We ran WC on In2Al4PAs5 [P3m1] and found that its electronic DOS in a window of about ±0.4 eV centered on the Fermi energy is 0.303 states/eV per atom.